compound & symmetry & theory & volume [A^3/atom] \\
\hline
CuAgI$_{2}$ & P$\bar{4}$m2, no. 115 & PET-MAD-S 1.6+D3(BJ) (machine-learned potential) & 30.3 \\
Ga$_{5}$N$_{2}$SbAs$_{2}$ & P1, no. 1 & PBEsol & 18.1 \\
CoRuCu$_{2}$Al$_{8}$ & I4/mmm, no. 139 & MACE-MPA-0 (machine-learned potential) & 16.1 \\
LiCo$_{6}$P$_{4}$ & P$\bar{6}$m2, no. 187 & r2SCAN & 10.9 \\